Simulation summary

DFT (PBE) predicts that EuAu5 intermetallic [P6/mmm] has a formation energy of -0.45 eV per atom.
DFT (PBE) gives the cesium zirconium fluoride Cs2ZrF6 [P-3m1] a formation energy of -3.42 eV per atom.
r²SCAN+U gives CsFeSiO4 [P31c] a formation energy of -2.44 eV per atom.
r²SCAN+U gives the iron fluoride Fe4F13 [P4/mmm] a formation energy of -2.46 eV per atom.
DFT (PBE) predicts that NbGa4 intermetallic [P4/nmm] has a formation energy of -0.23 eV per atom.
r²SCAN+rVV10 predicts that CdSnSeBr2 [Pnma] has a formation energy of -0.78 eV per atom.
r2SCAN meta-GGA predicts that Na2CdPb [F-43m] has a formation energy of -0.23 eV per atom.
r²SCAN+rVV10 predicts that the cesium mercury chloride Cs2HgCl4 [C2221] has a formation energy of -1.71 eV per atom.
r²SCAN0 predicts that the thallium hafnium fluoride Tl2HfF6 [P-3m1] has a formation energy of -3.24 eV per atom.
r2SCAN meta-GGA predicts that β-V2O5 has a formation energy of -2.45 eV per atom. Measurements on V2O5 (Pmmn) find a formation enthalpy of -1559 kJ/mol, or -2.309 eV/atom (298 K).
rev-vdW-DF2 predicts that paraelectric SbSI [Pnma] has a formation energy of -0.35 eV per atom. In the lab, SbSI (phase not stated) shows a formation enthalpy of -25.4 kcal/mol (vapour pressure measurement).
r2SCAN meta-GGA predicts that Fe2RhPd intermetallic [P4/mmm] has a formation energy of -0.13 eV per atom.
r2SCAN meta-GGA gives the chromium manganese arsenide CrMnAs [R-3m] a formation energy of -0.26 eV per atom.
DFT (PBE) gives MgWTeO6 [P21212] a formation energy of -1.92 eV per atom.
r²SCAN+U gives the sodium titanium chloride Na2TiCl6 [P-31c] a formation energy of -1.88 eV per atom.
r²SCAN+D4 gives the scandium zirconium chloride ScZr3Cl4 [C2/m] a formation energy of -1.63 eV per atom.